DFT results

a-InGaZnO4 (low density, 5.53 g/cc), Ga atom (bonded to 4 O; 3.90 Å from the defect) at an O vacancy holding one H (charge -1; as H on metal; the missing O was bonded to 1 In, 1 Ga and 1 Zn; nearest metals Zn at 1.8 Å, In at 2.4 Å, Ga at 2.8 Å, In at 2.9 Å and Zn at 3.0 Å); HSE06 on r2SCAN geometries (remark: such values missed their lab check; a learned potential made the glass; metals trap two of the electrons, and in HSE06 such forms are almost never as stable as charge +1; includes a lasting rearrangement of the glass); C_Q (e²qQ/h) of ⁷¹Ga: -21.1 MHz
gaseous tris(dimethylamido)(methyl)tin (SnMe(NMe2)3), C atom (bonded to 3 H and Sn), one molecule in free space; HSE06 ΔSCF on r2SCAN+rVV10 geometries; C 1s core-electron binding energy (CEBE) relative to vacuum after calibration to a single measured line: 289.99 eV; carbon 1s core-electron binding energy shift (ΔCEBE) from C bonded to 4 H in gaseous CH4: -0.85 eV
gas-phase EI fragmentation SnH3Br + e⁻ → [SnH2Br]⁺ + H + 2e⁻; PBE0-D3(BJ)//ωB97X-D3(BJ) (remark: not checked against measurements); 0 K thermochemical limit for the reaction: 10.73 eV
Mo(110) at a terrace loading of 8.0 O/nm², etch step *MoO2 + *O → MoO3(g) (the Mo is an adatom, and takes O from the terrace), periodic surface cell, 1.12 nm² in area; r2SCAN+rVV10; zero-point vibrational energy correction to the reaction energy, final state the separated products: -0.03 eV
HfF4(100), ligand transfer F* + Ga(NMe2)3 → NMe2* + GaF(NMe2)2, which hands NMe2 to a top Hf atom (originally bonded to 6 F), 1.52 nm² cell; r2SCAN+rVV10; r(N–Hf) for the newly formed bond, product: 1.96 Å
oxygen outdiffusion at the palladium (100) surface, 1.6 O atoms/nm², from the most stable subsurface site within 2.15 Å of the surface to the most stable surface site; RPBE on rescaled rev-vdW-DF2 geometries; overall ΔE‡ (no ZPE correction): 0.04 eV
free-standing ZrO2 slab (parent phase: tetragonal P42/nmc, orientation: (101), cation layers: 6), bare slab with 2 Gd replacing Zr in the second cation layer and 1 oxygen vacancy per 45 Å² in-plane cell, indices in the 3.6 × 3.6 × 5.2 Å basis; PBEsol on r2SCAN+rVV10 geometries (remark: not checked against measurements); E_sol (from bixbyite Gd2O3, releasing m-ZrO2): -0.630 eV per Gd; E_vac offset change vs. undoped film (dopant-side face − far face): -0.99 eV
clean TiN(100), reaction [C4H7O]* + Ru(chd)(CO)3 → [C4H7O]Ru(chd)(CO)2* + CO (Ru(chd)(CO)3 = tricarbonyl(1,3-cyclohexadiene)ruthenium) at a full inhibitor layer of butanal (bound by butanal → C4H7O* + ½ H2; 5.6 per nm²), 1.78 nm² of surface per supercell; r2SCAN+rVV10 (remark: not checked against measurements; from a constrained structure, not a true saddle); transition-state energy referenced to the reactants at infinite separation: 4.26 eV
wurtzite Al0.75Sc0.25N with 8.33% Ga on the cation sublattice, (0001)-oriented film at -1% biaxial strain, single Al32Sc12Ga4N48 special quasirandom structure; r2SCAN (remark: not checked against measurements); c-axis longitudinal acoustic velocity with piezoelectric stiffening: 9.29 km s⁻¹
H_i in a-In-Ga-Zn-O (In:Ga:Zn = 2:1:3), number of atoms: 162, sample index: 7, Fermi level: CBM, reference: ½H2; HSE06 (remark: a learned potential made the glass; not checked against measurements; includes a lasting rearrangement of the glass); defect formation energy at the lowest-energy site (q = -1, OH beside two trapped electrons): -0.66 eV
SiC in P63mc, hexagonal, H_i at the C-terminated core of the 30° Shockley partial of a basal-plane dislocation, 4H polytype, Burgers vector 1/3⟨1-100⟩, line along ⟨11-20⟩, glide plane (0001), core structure: glide set, with its core atoms paired along the line, one defect per 12.3 Å of line; r2SCAN (remark: not checked against measurements); core-site defect level (0/-1) above bulk Ev: 1.32 eV; charge transition level ε(+1/-1) in the bulk, relative to the VBM: 1.35 eV
perovskite SrTiO3 with 1 Ti replaced by Hf in a supercell of 4 formula units, (111) film at +2% biaxial strain, space group P1, pseudocubic axes a ≤ b ≤ c, single domain at 0 K and fixed strain; LDA (remark: the same calculation in r2SCAN+rVV10 missed its lab check; for one orientation of the dopants; the cell is polar, so this may be a frozen ferroelectric's response; omits the quantum motion that keeps real SrTiO3 non-polar); mean zero-frequency dielectric permittivity ε(0): 83.9; total (electronic + ionic) out-of-plane dielectric constant: 97.4; εa(0): 103; static relative permittivity along the b axis: 99.1; c-axis static κ: 49.7
aqueous cleavage of the Ge-Ge bond of GeH2(GeH3)-GeH3 (a cluster model of germanium) by HF with H3O⁺, direct reaction with 1 M pre-associated etchant without forming an adduct, 3 extra explicit solvent waters; PBE0-D3(BJ)/SMD//B3LYP-D4 (remark: this method missed its lab check; ωB97M-V's barriers for Ge and SiGe are far above those from measured etch rates); ΔG‡ at 25 °C (maximum rise in G from the reactants or any prior minimum): 178.5 kJ/mol; log10 of the Eyring rate constant per bond (s⁻¹) at 25 °C and 1 M preassociated etchant: -18.5
one N atom replacing one O atom in amorphous In-Ga oxide (In:Ga atomic ratio 1:5), in place of an O atom that was bonded to Ga at 1.82 and 1.85 Å and In at 2.13 Å, Fermi level at the bottom of the conduction band, with 1/2 N2 and 1/2 O2 as references; r2SCAN (remark: a learned potential made the glass; not checked against measurements, and a related check on crystals missed; one site in one model); E_form, charge state +1: 6.06 eV; E_form, charge state -1: 3.87 eV
Ir_Mo defect in a free-standing 2H-MoSe2 monolayer; dielectric-dependent range-separated hybrid r2SCAN (remark: the defect holds the carrier little better than the perfect sheet does; such values missed their lab check); charge-state transition level (-/2-) referenced to the VBM: 2.62 eV; charge-state transition level (-/2-) under the CBM: -0.18 eV; CTL (-1/-2) w.r.t. vacuum: -3.37 eV
amorphous In2O3, random O atom, defectless; r2SCAN with half a core hole (remark: such values missed their lab check; a learned potential made the glass); average oxygen K-edge X-ray absorption threshold of 32 sites, taken where the cross section reaches 0.25 Mb with 1 eV broadening and calibration against the measured peak of ZnO: 531.36 eV; lowest O K-edge XAS onset energy among 32 sites (at a cross section of 0.25 Mb, broadened by 1 eV, aligned to the experimental ZnO peak): 530.85 eV; O K-edge onset (σ = 0.25 Mb, 1 eV broadening, calibrated to expt. ZnO peak, max. of 32 sites): 531.82 eV; 1σ dispersion in the onset position of the oxygen K absorption edge over 32 sites: 0.28 eV; average K-edge X-ray absorption threshold of the 13 oxygen sites bound to 3 In, taken where the cross section reaches 0.25 Mb with 1 eV broadening and calibration against the measured peak of ZnO: 531.13 eV; average K-edge X-ray absorption threshold of the 19 oxygen sites bound to 4 In, taken where the cross section reaches 0.25 Mb with 1 eV broadening and calibration against the measured peak of ZnO: 531.52 eV
EtCpH on Co(0001), EtCpH: 1-ethylcyclopentadiene; r2SCAN+rVV10//rev-vdW-DF2 (remark: the same calculation in rev-vdW-DF2 missed its lab check); binding energy to the surface (negative if bound): -1.93 eV; E_f (vs. CH4(g), H2(g)): 6.09 eV
the gas-phase dissociative electron attachment e⁻ + Sn(SH) → Sn⁻ + SH; r2SCAN-D4//ωB97X-D3(BJ) (remark: not checked against measurements); 0 K thermochemical limit for the reaction: 1.69 eV
Al2O3 on Al0.25Ga0.75N(0001), O atom (bonded to 3 Al at 1.75 to 1.89 Å; 5.3 Å from the defect's centre; 3.4 Å into the amorphous Al2O3 from the interface at the Ga face (0001) of Al0.25Ga0.75N) at an O vacancy (charge +1; spin moment 1 μB; 4.8 Å into the amorphous Al2O3 from the interface at the Ga face (0001) of Al0.25Ga0.75N) in a stack; PBEsol ΔSCF on HSE06 geometries (remark: atoms' shifts narrowly missed their lab check; one small model of the interface; the glass has partly ordered; atoms move off their sites); O 1s core-level shift in the initial-state approximation, with respect to the same atom in the absence of the defect: 0.44 eV; ΔEB^final(O 1s), screening term only, vs. the same atom without the defect: 0.11 eV
CCCH2CHO adsorbed on the W(110) surface; rev-vdW-DF2; total net Bader charge summed over the adsorbate atoms: -2.21 e; work function shift on adsorption at 1 adsorbate per 1.14 nm²: -0.45 eV; highest harmonic vibrational frequency of the adsorbate: 3045 cm-1
gaseous Ru(acac)(cod)⁻, anion of: (acetylacetonato)(1,5-cyclooctadiene)ruthenium; ωB97M-V//ωB97X-D3(BJ); ground-state multiplicity: 1
aqueous cleavage of the Ge-O bond of Ge(OH)3-OH by H2O2 (keeping its O-O bond), 3 added explicit waters, c(etchant) = 1 mol/L, along the associative path; ωB97M-V/SMD//B3LYP-D4 (remark: this method missed its lab check; the change with temperature is unreliable); ΔG‡ at 80 °C (maximum rise in G from the reactants or any prior minimum): 78.2 kJ/mol; lg(k/s⁻¹) per bond from Eyring theory at 80 °C and c(etchant) = 1 mol/L: 1.3
rutile TiO2, H interstitial (H_{i}), charge 0, spin 1/2, about C1 symmetry, nucleus: H with 1 O at 0.98 Å and 1 Ti at 2.39 Å, part of the defect, 2.5 Å from the atom with the most spin; r2SCAN on HSE06 geometries; ¹H Fermi contact coupling: 0.02 MHz; axial component b of the ¹H hyperfine tensor (with A∥ = a + 2b): 2.57 MHz; atomic spin population (Voronoi partitioning): 0.001 electrons
the aqueous cleavage of the Si-O bond of Si(OH)-O at a corner of the prism Si6O9, on the edge between its two triangles, whose other corners bear H (a cluster model of SiO2) by acid hydrolysis with H3O⁺, 3 further explicit waters, etchant at 1 mol/L, associative path; LC-ωPBE-D3(BJ)/SMD//B3LYP-D4 (remark: this method missed its lab check; the change with temperature is unreliable; probably too high, as the hydronium must stay beside the bond); lg(k/s⁻¹) per bond from Eyring theory at 80 °C and c(etchant) = 1 mol/L: -3.2; lg(k/s⁻¹) per bond from Eyring theory at 160 °C and c(etchant) = 1 mol/L: -1.8